Computed values

r2SCAN meta-GGA gives orthorhombic ZnCaSrSi₃ (space group Fmmm) an interband ε2 (0.5 eV) of 21, an interband ε2 (0.75 eV) of 19, an interband ε2 (1 eV) of 13, an interband ε2 (1.25 eV) of 12, an interband ε2 (1.5 eV) of 7.9 and an interband ε2 (2 eV) of 5.3.